Simulation summary

r²SCAN with semicore states predicts that an O atom (bonded to 2 In and 2 Zn at 2.02 to 2.13 Å) in amorphous In-Ga-Zn oxide (In:Ga:Zn = 5:1:3) (defect-free, quenched sample 3) (remark: such values missed their lab check; a learned potential made the glass) has a NQCC C_Q for ¹⁷O of -2.53 MHz.

HSE06 on r²SCAN geometries predicts that an O atom (bonded to 1 In, 1 Ga and 1 Zn; 2.90 Å from the defect) at an O vacancy (charge 0; the missing O was bonded to 1 In and 2 Ga; nearest metals Ga at 1.5 Å, Ga at 1.6 Å, In at 2.3 Å, Zn at 3.1 Å and Ga at 3.4 Å) in amorphous 1:1:2 indium-gallium-zinc oxide (remark: such values missed their lab check; a learned potential made the glass) has a NQCC C_Q for ¹⁷O of 5.27 MHz.

LAK on r²SCAN geometries predicts that an O atom (bonded to 3 In and 1 Ga; 3.29 Å from the defect) at an O vacancy (charge 0; the missing O was bonded to 1 In, 1 Ga and 2 Zn; nearest metals Ga at 1.7 Å, Zn at 1.8 Å, Zn at 2.3 Å, In at 2.4 Å and Zn at 3.2 Å) in amorphous InGaZnO4 (remark: such values missed their lab check; a learned potential made the glass; the sign means little, as η is near 1) has a NQCC C_Q for ¹⁷O of -2.44 MHz.

HSE06 on r²SCAN geometries gives an O atom (bonded to 1 In and 2 Ga; 3.01 Å from the defect) at interstitial H (charge +1; as a hydroxyl; nearest metals Ga at 2.4 Å, Zn at 2.7 Å, Zn at 2.8 Å, Zn at 2.9 Å and Ga at 3.0 Å) in amorphous 3:1:1 indium-gallium-zinc oxide (remark: such values missed their lab check; a learned potential made the glass) a NQCC C_Q for ¹⁷O of 6.11 MHz.

LAK on r²SCAN geometries predicts that an O atom (bonded to 1 In and 3 Zn at 1.93 to 2.18 Å) (the higher in coupling of 2 such) in amorphous indium zinc oxide with an atomic In:Zn ratio of 1:1 (pristine, quenched model 2) (remark: such values missed their lab check; a learned potential made the glass; the sign means little, as η is near 1) has a NQCC C_Q for ¹⁷O of -1.84 MHz.

HSE06 on r²SCAN geometries gives an O atom (bonded to 1 In and 2 Ga; 2.04 Å from the defect) at interstitial H (charge +1; as a hydroxyl; nearest metals In at 2.4 Å, Ga at 2.5 Å, In at 2.6 Å, Ga at 3.0 Å and Ga at 3.4 Å) in amorphous indium gallium oxide with an atomic In:Ga ratio of 1:5 (remark: such values missed their lab check; a learned potential made the glass) a NQCC C_Q for ¹⁷O of -4.43 MHz.

LAK on r²SCAN geometries predicts that an O atom (bonded to 4 In at 2.09 to 2.52 Å) in non-crystalline In2O3 (pristine, quenched model 1) (remark: such values missed their lab check; a learned potential made the glass) has a NQCC C_Q for ¹⁷O of 2.11 MHz.

HSE06 on r²SCAN geometries predicts that an O atom (bonded to 3 In; to 4 In without the defect; 2.15 Å from the defect) at interstitial H (charge -1; as a hydroxyl; nearest metals Zn at 2.4 Å, In at 2.6 Å, In at 2.6 Å, In at 3.0 Å and In at 3.0 Å) in amorphous 4:2:3 indium-gallium-zinc oxide (remark: such values missed their lab check; a learned potential made the glass; it may ionize in a larger cell; metals trap two of the electrons, and in HSE06 such forms are almost never as stable as charge +1; includes a lasting rearrangement of the glass) has a NQCC C_Q for ¹⁷O of 4.70 MHz.

LAK on r²SCAN geometries predicts that an O atom (bonded to 1 Ga and 3 Zn; 2.96 Å from the defect) at an O vacancy (charge 0; the missing O was bonded to 1 In, 1 Ga and 1 Zn; nearest metals In at 1.9 Å, Zn at 2.0 Å, Ga at 2.0 Å, Zn at 3.2 Å and Zn at 3.3 Å) in amorphous In-Ga-Zn oxide (In:Ga:Zn = 1:1:4) (remark: such values missed their lab check; a learned potential made the glass; it may ionize in a larger cell) has a NQCC C_Q for ¹⁷O of 1.69 MHz.

LAK on r²SCAN geometries gives an O atom (bonded to 3 In and 1 Zn; 3.39 Å from the defect) at an O vacancy holding one H (charge +1; as H on metal; the missing O was bonded to 3 In; nearest metals In at 1.9 Å, In at 2.2 Å, In at 2.8 Å, In at 3.3 Å and In at 3.6 Å) in amorphous 10:1:1 indium-gallium-zinc oxide (remark: such values missed their lab check; a learned potential made the glass) a NQCC C_Q for ¹⁷O of 3.33 MHz.

LAK on r²SCAN geometries predicts that an O atom (bonded to 4 In; to 3 In without the defect; 2.70 Å from the defect) at interstitial H (charge -1; as H on metal; nearest metals In at 1.8 Å, In at 2.2 Å, In at 2.5 Å, In at 3.0 Å and In at 3.1 Å) in amorphous indium gallium oxide with an atomic In:Ga ratio of 3:1 (remark: such values missed their lab check; a learned potential made the glass; usually not the lowest form at this charge) has a NQCC C_Q for ¹⁷O of -2.29 MHz.

HSE06 on r²SCAN geometries gives an O atom (bonded to 2 In, 1 Ga and 1 Zn at 1.80 to 2.53 Å) in amorphous In-Ga-Zn oxide (In:Ga:Zn = 2:1:1) (defect-free, quenched sample 4) (remark: such values missed their lab check; a learned potential made the glass) a NQCC C_Q for ¹⁷O of 4.40 MHz.

HSE06 on r²SCAN geometries predicts that an O atom (bonded to 4 Zn; 2.71 Å from the defect) at an O vacancy (charge 0; the missing O was bonded to 2 In and 1 Zn; nearest metals Zn at 1.6 Å, In at 1.9 Å, In at 2.3 Å, Zn at 2.7 Å and Zn at 3.1 Å) in amorphous indium zinc oxide with an atomic In:Zn ratio of 1:3 (remark: such values missed their lab check; a learned potential made the glass; it may ionize in a larger cell) has a NQCC C_Q for ¹⁷O of 3.19 MHz.

r2SCAN meta-GGA gives an O atom (bonded to 3 In and 1 Ga at 2.09 to 2.18 Å) in amorphous In-Ga-Zn oxide (In:Ga:Zn = 2:2:1) (defect-free, quenched sample 2) (remark: such values missed their lab check; a learned potential made the glass) a NQCC C_Q for ¹⁷O of 1.59 MHz and an asymmetry parameter of the nuclear quadrupole interaction of 0.46.

HSE06 on r²SCAN geometries gives an O atom (bonded to 3 Ga; 3.28 Å from the defect) at interstitial H (charge +1; as a hydroxyl; nearest metals Ga at 2.5 Å, Ga at 2.7 Å, Ga at 2.8 Å, Ga at 2.8 Å and Ga at 2.8 Å) in amorphous Ga2O3 (remark: such values missed their lab check; a learned potential made the glass) a NQCC C_Q for ¹⁷O of 5.63 MHz.

r2SCAN meta-GGA gives an O atom (bonded to 1 In and 2 Ga; 3.29 Å from the defect) at interstitial H (charge -1; as H on metal; nearest metals Zn at 1.6 Å, Ga at 1.9 Å, Zn at 2.3 Å, Ga at 2.8 Å and Ga at 3.0 Å) in amorphous 2:3:1 indium-gallium-zinc oxide (remark: such values missed their lab check; a learned potential made the glass; usually not the lowest form at this charge) a NQCC C_Q for ¹⁷O of 4.03 MHz and an asymmetry parameter of the nuclear quadrupole interaction of 0.70.

HSE06 on r²SCAN geometries gives an O atom (bonded to 2 In and 2 Zn at 1.94 to 2.15 Å) in amorphous In-Ga-Zn oxide (In:Ga:Zn = 1:2:1) (defect-free, quenched sample 1) (remark: such values missed their lab check; a learned potential made the glass; the sign means little, as η is near 1) a NQCC C_Q for ¹⁷O of 1.42 MHz.

r2SCAN meta-GGA predicts that an O atom (bonded to 1 In, 1 Ga and 2 Zn; 2.98 Å from the defect) at an O vacancy holding one H (charge +1; as H on metal; the missing O was bonded to 1 In, 1 Ga and 2 Zn; nearest metals Zn at 1.9 Å, In at 2.0 Å, Ga at 2.9 Å, Zn at 3.5 Å and Zn at 3.6 Å) in amorphous In-Ga-Zn oxide (In:Ga:Zn = 5:1:6) (remark: such values missed their lab check; a learned potential made the glass; includes a lasting rearrangement of the glass; the sign means little, as η is near 1) has a NQCC C_Q for ¹⁷O of -2.94 MHz and an asymmetry parameter of the nuclear quadrupole interaction of 0.92.

HSE06 on r²SCAN geometries gives an O atom (bonded to 3 Zn; to 4 Zn without the defect; 3.37 Å from the defect) at an O vacancy holding one H (charge -1; as H on metal; the missing O was bonded to 4 Zn; nearest metals Zn at 1.8 Å, Zn at 1.9 Å, Zn at 2.4 Å, Zn at 2.6 Å and Zn at 3.2 Å) in amorphous indium zinc oxide with an atomic In:Zn ratio of 1:5 (remark: such values missed their lab check; a learned potential made the glass; it may ionize in a larger cell; metals trap two of the electrons, and in HSE06 such forms are almost never as stable as charge +1; the sign means little, as η is near 1) a NQCC C_Q for ¹⁷O of -2.97 MHz.

HSE06 on r²SCAN geometries gives an O atom (bonded to 3 In at 2.06 to 2.27 Å) in amorphous In-Zn oxide (In:Zn = 5:1) (defect-free, quenched sample 2) (remark: such values missed their lab check; a learned potential made the glass) a NQCC C_Q for ¹⁷O of 5.74 MHz.

r2SCAN meta-GGA predicts that an O atom (bonded to 1 In, 1 Ga and 1 Zn; 3.77 Å from the defect) at an O vacancy holding two H (charge +2; as one H on metal and a hydroxyl; the missing O was bonded to 2 In and 1 Ga; nearest metals Ga at 1.8 Å, In at 2.2 Å, In at 2.4 Å, Ga at 3.4 Å and Zn at 3.5 Å) in amorphous 3:1:2 indium-gallium-zinc oxide (remark: such values missed their lab check; a learned potential made the glass) has a NQCC C_Q for ¹⁷O of 4.60 MHz and an asymmetry parameter of the nuclear quadrupole interaction of 0.38.

LAK on r²SCAN geometries predicts that an O atom (bonded to 1 In, 1 Ga and 2 Zn; 3.04 Å from the defect) at interstitial H (charge -1; as H on metal; nearest metals Zn at 1.7 Å, Zn at 1.7 Å, Ga at 2.6 Å, Zn at 2.7 Å and Ga at 3.0 Å) in amorphous In-Ga-Zn oxide (In:Ga:Zn = 1:3:6) (remark: such values missed their lab check; a learned potential made the glass; usually not the lowest form at this charge) has a NQCC C_Q for ¹⁷O of 1.27 MHz.

LAK on r²SCAN geometries gives an O atom (bonded to 2 In and 1 Ga; to 2 In and 2 Ga without the defect; 3.89 Å from the defect) at interstitial H (charge -1; as H on metal; nearest metals Ga at 1.8 Å, In at 2.0 Å, In at 2.7 Å, In at 3.1 Å and In at 3.4 Å) in amorphous indium gallium oxide with an atomic In:Ga ratio of 1:1 (remark: such values missed their lab check; a learned potential made the glass; usually not the lowest form at this charge; includes a lasting rearrangement of the glass; the sign means little, as η is near 1) a NQCC C_Q for ¹⁷O of 3.44 MHz.

r2SCAN meta-GGA predicts that an O atom (bonded to 3 In; 3.78 Å from the defect) at interstitial H (charge +1; as a hydroxyl; nearest metals In at 2.6 Å, In at 2.7 Å, Zn at 2.7 Å, Zn at 2.8 Å and Zn at 3.0 Å) in amorphous In-Ga-Zn oxide (In:Ga:Zn = 2:1:2) (remark: such values missed their lab check; a learned potential made the glass) has a NQCC C_Q for ¹⁷O of 5.71 MHz and an asymmetry parameter of the nuclear quadrupole interaction of 0.10.

r2SCAN meta-GGA gives an O atom (bonded to 1 In and 3 Zn at 1.91 to 2.12 Å) in amorphous indium zinc oxide with an atomic In:Zn ratio of 1:2 (pristine, quenched model 2) (remark: such values missed their lab check; a learned potential made the glass) a NQCC C_Q for ¹⁷O of 2.24 MHz and an asymmetry parameter of the nuclear quadrupole interaction of 0.73.

LAK on r²SCAN geometries gives an O atom (bonded to 2 Ga and 1 Zn; 2.88 Å from the defect) at an O vacancy holding one H (charge -1; as H on metal; the missing O was bonded to 2 In and 1 Ga; nearest metals Ga at 1.8 Å, In at 1.8 Å, In at 2.0 Å, Ga at 3.2 Å and Ga at 3.2 Å) in amorphous In-Ga-Zn oxide (In:Ga:Zn = 1:3:2) (remark: such values missed their lab check; a learned potential made the glass; it may ionize in a larger cell; metals trap two of the electrons, and in HSE06 such forms are almost never as stable as charge +1) a NQCC C_Q for ¹⁷O of -4.16 MHz.

LAK on r²SCAN geometries predicts that an O atom (neighbours In at 2.13 Å (which has 5 O), In at 2.17 Å (6 O), In at 2.19 Å (5 O), In at 2.19 Å (6 O); 2.37 Å from the defect) at an O vacancy holding one H (charge +1; as H on metal; the missing O was bonded to 4 In; nearest metals In at 2.0 Å, In at 2.3 Å, In at 2.6 Å, In at 2.6 Å and In at 3.5 Å) in amorphous 4:1:1 indium-gallium-zinc oxide (remark: such values missed their lab check; a learned potential made the glass) has a NQCC C_Q for ¹⁷O of 1.64 MHz and an asymmetry parameter of the nuclear quadrupole interaction of 0.51.

LAK on r²SCAN geometries predicts that an O atom (neighbours Ga at 1.90 Å (which has 5 O), In at 2.04 Å (6 O), In at 2.07 Å (5 O); 3.62 Å from the defect) at an O vacancy (charge 0; the missing O was bonded to 1 In and 2 Ga; nearest metals Ga at 1.4 Å, Ga at 2.0 Å, In at 2.1 Å, Ga at 3.4 Å and Ga at 3.4 Å) in amorphous indium gallium oxide with an atomic In:Ga ratio of 1:2 (remark: such values missed their lab check; a learned potential made the glass) has a NQCC C_Q for ¹⁷O of 3.91 MHz and an asymmetry parameter of the nuclear quadrupole interaction of 0.51.

r²SCAN with semicore states predicts that an O atom (bonded to 2 Ga and 1 Zn at 1.84 to 2.07 Å) in amorphous Ga-Zn oxide (Ga:Zn = 5:1) (defect-free, quenched sample 2) (remark: such values missed their lab check; a learned potential made the glass) has a NQCC C_Q for ¹⁷O of 5.30 MHz.